Calculated properties

Crystal  Space group  System  Functional  Remark  Result
Pb0.733La0.267S  Fm-3m  random alloy  r2SCAN+rVV10  The cell didn't keep the structure that is given, since its atoms lie 0.37 Å (rms) from their sites and it was strained by 5%, so its values are those of a distorted form  enthalpy of mixing 17.4 meV atom⁻¹; interaction parameter Ω 0.178 eV per shared site; density 6.74 g/cm3; excess volume over the linear Vegard interpolation between end members 5.4 %
Cr0.5Zr0.5B2  P6/mmm  random alloy  r2SCAN  -  enthalpy of mixing 102.8 meV atom⁻¹; interaction parameter Ω 1.234 eV per shared site; density 5.59 g/cm3; excess volume over the linear Vegard interpolation between end members 2.6 %
Ni$_3$Pt$_{0.75}$Al$_{0.25}$  Pm-3m, cubic  randomly substituted solid solution  r2SCAN  -  enthalpy of mixing 18.2 meV atom⁻¹; interaction parameter Ω 0.389 eV per shared site; net magnetic spin moment μ$_{spin}$ 0.56 μB/atom; density 11.69 g/cm3; excess volume over the linear Vegard interpolation between end members 0.3 %
Mn0.25Ga0.75Pd2  Pnma  random alloy  r2SCAN  -  enthalpy of mixing 12.0 meV atom⁻¹; interaction parameter Ω 0.192 eV per shared site; density 10.53 g/cm3; excess volume over the linear Vegard interpolation between end members 0.0 %
Ca(Cu$_x$Au$_{1-x}$)$_2$Si$_2$ (x = 0.25)  I4/mmm, tetragonal  randomly substituted solid solution  r2SCAN  -  enthalpy of mixing -1.0 meV atom⁻¹; interaction parameter Ω -0.013 eV per shared site; density 7.75 g/cm3; excess volume over the linear Vegard interpolation between end members 0.2 %
Ta$_3$B$_{0.5}$Ga$_{1.5}$  P4/mbm, tetragonal  randomly substituted solid solution  r2SCAN  -  enthalpy of mixing 64.4 meV atom⁻¹; interaction parameter Ω 0.858 eV per shared site; density 14 g/cm3; excess volume over the linear Vegard interpolation between end members 0.6 %
Ga$_x$Sc$_{1-x}$TaO$_4$ (x = 0.25)  P2/c, monoclinic  randomly substituted solid solution  r2SCAN  -  enthalpy of mixing 6.7 meV atom⁻¹; interaction parameter Ω 0.214 eV per shared site; density 7.20 g/cm3; excess volume over the linear Vegard interpolation between end members 0.0 %
Mn$_x$Zn$_{1-x}$Ni (x = 0.5)  Pm-3m, cubic  randomly substituted solid solution  r2SCAN  -  enthalpy of mixing 7.9 meV atom⁻¹; interaction parameter Ω 0.063 eV per shared site; net magnetic spin moment μ$_{spin}$ 1.25 μB/atom; density 8.25 g/cm3; excess volume over the linear Vegard interpolation between end members -0.5 %
Ni$_x$Fe$_{1-x}$TiO$_3$ (x = 0.25)  R-3, rhombohedral  randomly substituted solid solution  r2SCAN+U  -  enthalpy of mixing 2.2 meV atom⁻¹; interaction parameter Ω 0.060 eV per shared site; density 4.83 g/cm3; excess volume over the linear Vegard interpolation between end members 0.0 %
Cd0.886Zn0.114Te  F-43m  random alloy  r2SCAN+rVV10  -  enthalpy of mixing 3.4 meV atom⁻¹; interaction parameter Ω 0.067 eV per shared site; density 5.77 g/cm3; excess volume over the linear Vegard interpolation between end members -0.2 %
Hf(Si$_{1-x}$Ge$_x$)$_2$ (x = 0.75)  Cmcm, orthorhombic  randomly substituted solid solution  r2SCAN  -  enthalpy of mixing 9.7 meV atom⁻¹; interaction parameter Ω 0.078 eV per shared site; density 9.59 g/cm3; excess volume over the linear Vegard interpolation between end members 0.1 %
Bi$_{3.571}$Sb$_{0.429}$GeTe$_7$  P-3m1, trigonal  randomly substituted solid solution  r2SCAN+rVV10  -  enthalpy of mixing 0.2 meV atom⁻¹; interaction parameter Ω 0.007 eV per shared site; density 7.32 g/cm3; excess volume over the linear Vegard interpolation between end members 0.1 %
La3Nb0.7Sb0.3O7  Cmcm  random alloy  r2SCAN  The cell didn't keep the structure that is given, since the atoms of one kind of site moved 0.17 Å together, so its values are those of a distorted form  enthalpy of mixing -0.6 meV atom⁻¹; interaction parameter Ω -0.034 eV per shared site; density 6.32 g/cm3; excess volume over the linear Vegard interpolation between end members 0.4 %
Zr0.75Sc0.25B12  Fm-3m  random alloy  r2SCAN  -  enthalpy of mixing 0.1 meV atom⁻¹; interaction parameter Ω 0.005 eV per shared site; density 3.44 g/cm3; excess volume over the linear Vegard interpolation between end members 0.0 %
Nb5Se2Te2  I4/m  random alloy  r2SCAN  -  enthalpy of mixing 16.2 meV atom⁻¹; interaction parameter Ω 0.146 eV per shared site; density 7.86 g/cm3; excess volume over the linear Vegard interpolation between end members 0.3 %
Hf0.75Sc0.25Ge2  Cmcm  random alloy  r2SCAN  -  enthalpy of mixing -16.8 meV atom⁻¹; interaction parameter Ω -0.269 eV per shared site; density 8.99 g/cm3; excess volume over the linear Vegard interpolation between end members -0.4 %
Al$_{3.733}$Sb$_{0.267}$C$_3$  R-3m, rhombohedral  randomly substituted solid solution  r2SCAN  -  enthalpy of mixing 64.2 meV atom⁻¹; interaction parameter Ω 1.806 eV per shared site; density 3.37 g/cm3; excess volume over the linear Vegard interpolation between end members -0.3 %
Pb0.743Ca0.257Te  Fm-3m  random alloy  r2SCAN+rVV10  -  enthalpy of mixing 10.7 meV atom⁻¹; interaction parameter Ω 0.113 eV per shared site; density 7.18 g/cm3; excess volume over the linear Vegard interpolation between end members 0.4 %
AgIn$_x$Ga$_{1-x}$Se$_2$ (x = 0.625)  I-42d, tetragonal  randomly substituted solid solution  r2SCAN+rVV10  -  enthalpy of mixing 2.7 meV atom⁻¹; interaction parameter Ω 0.047 eV per shared site; density 5.73 g/cm3; excess volume over the linear Vegard interpolation between end members -0.1 %
Ru0.5Ni0.5Si  P213  random alloy  r2SCAN  Its Ni was calculated without spin, though such an ion may have a moment. In our three tests the state with spin was the lower, so these values may be a wrong state's  enthalpy of mixing -52.9 meV atom⁻¹; interaction parameter Ω -0.423 eV per shared site; density 7.44 g/cm3; excess volume over the linear Vegard interpolation between end members 0.0 %
Sr$_2$V$_{0.375}$Ti$_{0.625}$O$_4$  I4/mmm, tetragonal  randomly substituted solid solution  r2SCAN+U  -  enthalpy of mixing -2.0 meV atom⁻¹; interaction parameter Ω -0.059 eV per shared site; net magnetic spin moment μ$_{spin}$ 0.00 μB/atom; density 5.06 g/cm3; excess volume over the linear Vegard interpolation between end members 0.0 %
LaY$_x$In$_{1-x}$O$_3$ (x = 0.625)  Pnma, orthorhombic  randomly substituted solid solution  r2SCAN  -  enthalpy of mixing 4.5 meV atom⁻¹; interaction parameter Ω 0.097 eV per shared site; density 6.40 g/cm3; excess volume over the linear Vegard interpolation between end members 0.0 %
Lu1.3In0.7Si2O7  C2/m  random alloy  r2SCAN  -  enthalpy of mixing 3.5 meV atom⁻¹; interaction parameter Ω 0.085 eV per shared site; density 5.82 g/cm3; excess volume over the linear Vegard interpolation between end members 0.0 %
Ni21Sn2P4.333B1.667  Fm-3m  random alloy  r2SCAN  -  enthalpy of mixing 7.8 meV atom⁻¹; interaction parameter Ω 0.188 eV per shared site; net magnetic spin moment μ$_{spin}$ 0.03 μB/atom; density 8.40 g/cm3; excess volume over the linear Vegard interpolation between end members 0.1 %